Calculated properties

RPBE predicts that diffusion of the pair of substitutional Cl and a vacancy on Si sites along the Σ5 (210)[001] symmetric tilt grain boundary in fluorite NiSi2 (remark: not checked against measurements) has an activation energy for migration along [001] of 2.06 eV, an activation energy for migration along [1-20] of 2.06 eV, a lowest-direction migration energy relative to bulk of 0.51 eV and a migration barrier in the easiest direction minus the bulk's, plus the segregation energy of -0.77 eV.